Task: estimate the hybrid DFT (HSE06) result for rhombohedral Lu2Se3 (R-3, no. 148) (remark: doubtful: it includes the strain energy of another functional's geometry).
Answer: formation energy -2.06 eV per atom

Task: estimate the DFT (LDA) result for Mg4Au3Pb (R-3m) (remark: doubtful: it includes the strain energy of another functional's geometry).
Answer: formation energy -0.47 eV per atom

Q: What does DFT-PBEsol give for post-perovskite MgGeO3 (Cmcm, no. 63) (4 GPa)?
A: The hole mass (harmonic mean over directions) is 1.726 m_e.

Q: What does MS0 give for tetragonal Al3Pt2Ta (P4/mmm, no. 123) (remark: doubtful: it includes the strain energy of another functional's geometry)?
A: The formation energy is -0.81 eV per atom.

Task: estimate the HSE06@PBE result for trigonal CdHgMgS3 (P3m1, no. 156) (in the MgHgZnS3 lattice).
Answer: computed band gap 1.88 eV

Task: estimate the DFT (r2SCAN) result for rhombohedral TlAgNa2F6 (R3, no. 146) (2.5 GPa).
Answer: mean electron effective mass 0.61 electron masses

Task: estimate the DFT (r2SCAN) result for orthorhombic Cu7Pt5 (Cmmm, no. 65).
Answer: computed band gap 0.00 eV

Task: estimate the hybrid DFT (HSE06) result for rhombohedral YLaSbP (R3m, no. 160).
Answer: volume 28.4 Å³ per atom

Task: estimate the hybrid DFT (HSE06) result for Sc2SeTe2 (R-3m) (+0.8% biaxial strain in the (0001) plane).
Answer: computed smallest direct gap 1.855 eV

Task: estimate the PET-OMat-S (machine-learned potential) result for tetragonal Ga3Co4Ru (P4/mmm, no. 123).
Answer: shear modulus (Hill average) 75.38 GPa, Young's modulus (Hill average) 198.6 GPa, elastic constant C11 272.0 GPa, elastic constant C12 95.84 GPa, elastic constant C13 170.4 GPa and elastic constant C33 214.7 GPa

Task: estimate the DFT (r2SCAN) result for monoclinic Nb2CaO6 (C2/m, no. 12).
Answer: shear modulus (Hill average) 52.23 GPa, Young's modulus (Hill average) 134.0 GPa, Poisson's ratio (Hill average) 0.283, longitudinal speed of sound in a polycrystal 6.337 km/s and transverse speed of sound in a polycrystal 3.486 km/s

Q: What does DFT (r2SCAN) give for Sc2Au2Cd3 (R-3m) (-2.4% biaxial strain in the (0001) plane)?
A: The lattice constant a is 4.697 Å, the lattice constant c is 22.03 Å, the density is 9.720 g/cm³, the mean distance to the nearest neighbour is 2.782 Å, the shortest distance from Cd to its first shell of neighbours is 2.789 Å and the longest distance from Cd to its first shell of neighbours is 3.195 Å.

Q: What does DFT-PBEsol give for tetragonal InCoTiHf (P4mm, no. 99)?
A: The formation energy is -0.27 eV per atom.

Task: estimate the r2SCAN+D3(BJ) result for monoclinic ordered NbZrSe3.5Te0.5 (Pm, no. 6).
Answer: density of states within about 0.4 eV of the Fermi level 0.461 states/eV per atom

Q: What does DFT (r2SCAN) give for SrIrPdO6 (P312)?
A: The net magnetic moment is 0.33 μB per atom.

Q: What does vdW-DF3-opt1 give for rhombohedral CdCN2 (R-3m, no. 166) (remark: doubtful)?
A: The hole mass (harmonic mean over directions) is 0.805 m_e.